First-principles data

| compound | space group | functional | remark | result |
|---|---|---|---|---|
| La2RhIr | Amm2 | DFT (r2SCAN) | - | field gradient Vzz (Rh) 6.59 ×10²¹ V/m²; field gradient's asymmetry (Rh) 0.40 |
| BiGaIn2 | P4/mmm | r²SCAN+rVV10 | - | states at the Fermi level 0.48 per eV per atom |
| Sr3PtAu2 | Cmmm | DFT (r2SCAN) | - | absorption of a small sphere in water (400 to 700 nm) 25 μm²/μm³; absorption of a small sphere in water (700 to 1350 nm) 15 μm²/μm³ |
| Mo4La5O16 | P1 | r²SCAN+U shifted to the HSE06 gap | - | refractive index at 589 nm (at 50° from b) 2.42; refractive index at 589 nm (at 40° from a) 2.58; refractive index at 589 nm (at 25° from c) 2.68 |
| Ti4Nb4Rh | I4/mmm | DFT (r2SCAN) | elastically unstable | elastic constant (C11) 231 GPa; elastic constant (C12) 97.6 GPa; elastic constant (C13) 123 GPa; elastic constant (C33) 216 GPa; elastic constant (C44) 15.8 GPa; elastic constant (C66) -12.4 GPa |
| Cu5Pt2B | Pbam | DFT (r2SCAN) | - | theoretical band gap with spin-orbit coupling 0.00 eV |
| Al2Sr3Ge3 | Cmcm | DFT (r2SCAN) | - | shear modulus 25.3 GPa; Young's modulus 63.1 GPa; Poisson ratio 0.25; density 4.30 g/cm³; hydrostatic bulk modulus 40.3 GPa; universal anisotropy index 1.3 |
| SnNa3Si3O9F | C2/m | DFT (r2SCAN) | - | mean Bader basin volume (Na) 8.8 Å³; mean Bader basin volume (Sn) 9.6 Å³; mean Bader basin volume (Si) 2.8 Å³; mean Bader basin volume (O) 17.1 Å³; mean Bader basin volume (F) 19.2 Å³ |
| Mg3Ca2Ba | P4/mmm | DFT (r2SCAN) | - | resistivity times mean free path along worst axis 24.5 ×10⁻¹⁶ Ω m² |
| Zn9Cu2Hf3 | Immm | DFT (r2SCAN) | - | plasma frequency 3.72 eV; rms Fermi velocity 4.29 ×10⁵ m/s; resistivity times mean free path 16.6 ×10⁻¹⁶ Ω m²; lowest plasma frequency 3.24 eV; highest plasma frequency 3.98 eV; resistivity times mean free path along best axis 14.5 ×10⁻¹⁶ Ω m² |
| ordered ScHf0.25Zr0.75N2 | R-3m | DFT (r2SCAN) | - | unscreened plasma energy of free electrons 6.41 eV; least unscreened plasma energy over polarisations 6.18 eV; lowest plasmon 2.41 eV; width of clear window above plasmon 0.40 eV; plasmonic quality −ε1/ε2 at 633 nm 4.6; sunlight absorbed by an opaque piece 29 % |
| GaZn4Cu5 | P4/mmm | DFT (r2SCAN) | - | electrons per atom (filled shells, Ga 4p) 2.8; band centre from the Fermi level (filled shells, Ga 4p) -4.59 eV |
| LiTlZrF6 | P-31c | DFT (r2SCAN) | - | electron density of states mass 3.3 m_e; effective density of conduction states at 300 K 1.5e+20 per cm³; distance to the next conduction band 0.04 eV; hole mass 1.8 m_e; hole density of states mass 2.1 m_e; effective density of valence states at 300 K 7.7e+19 per cm³ |
| BaAsF7 | P-1 | r²SCAN shifted to the HSE06 gap | - | onset of direct absorption at 1 per μm 6.86 eV; theoretical onset above band gap 0.47 eV; onset of direct absorption at 10 per μm 8.92 eV; direct absorption at 589 nm 0.00 per μm; efficiency of an ideal solar cell 0.5 μm thick by direct absorption 0.0 % |
| In2AgLa3 | P4/mmm | DFT (r2SCAN) | - | elastic constant (C11) 65.0 GPa; elastic constant (C12) 37.2 GPa; elastic constant (C13) 46.1 GPa; elastic constant (C33) 75.5 GPa; elastic constant (C44) 31.5 GPa; elastic constant (C66) 33.2 GPa |
| Sc4Ni3Cu | P4/mmm | DFT (r2SCAN) | - | absorption of a small sphere in water (400 to 700 nm) 22 μm²/μm³; absorption of a small sphere in water (700 to 1350 nm) 8.7 μm²/μm³ |
| CaMgSc4S8 | R3m | DFT (r2SCAN) | - | electrons per atom (filled shells, Sc 3d) 1.5; electrons per atom (filled shells, S 3p) 5.0; band centre from the valence band top (filled shells, S 3p) -1.58 eV |
| Ir2MgO6 | P42/mnm | DFT (r2SCAN) | - | reflectance (450 nm) 28 %; reflectance (550 nm) 24 %; reflectance (633 nm) 29 %; reflectance (650 nm) 37 % |
| CuBa2GeSi2 | Fmmm | DFT (r2SCAN) | - | electrons per atom (filled shells, Ba 5p) 6.0; band centre from the Fermi level (filled shells, Ba 5p) -13.65 eV; electrons per atom (filled shells, Cu 3d) 9.8; band centre from the Fermi level (filled shells, Cu 3d) -3.12 eV; electrons per atom (filled shells, Ge 4s) 1.5; band centre from the Fermi level (filled shells, Ge 4s) -8.51 eV |
| C10H13NO6 | P1 | r²SCAN+rVV10 | - | electrons per atom (filled shells, C 2p) 2.6; band centre from the valence band top (filled shells, C 2p) -4.65 eV; electrons per atom (filled shells, H 1s) 0.6; band centre from the valence band top (filled shells, H 1s) -5.98 eV; electrons per atom (filled shells, O 2p) 4.7; band centre from the valence band top (filled shells, O 2p) -3.46 eV |
| ordered Sr0.5Ca0.5Ga0.5Al0.5 | Amm2 | DFT (r2SCAN) | - | reflectance (450 nm) 40 %; reflectance (550 nm) 48 %; reflectance (633 nm) 45 %; reflectance (650 nm) 47 % |
| Rb3CeBi2Te6 | C2/m | r²SCAN+rVV10 | - | nearest neighbours (Bi–Te) 3.16 Å; nearest neighbours (Ce–Te) 3.21 Å; nearest neighbours (Rb–Te) 3.61 Å |
| Ti4SnTe8 | R-3m | r²SCAN+rVV10 | - | states at Fermi level with spin-orbit coupling 0.59 per eV per atom |
| Pd3Ag2Se6 | C2/m | hybrid DFT (HSE06) | - | theoretical band gap 0.00 eV |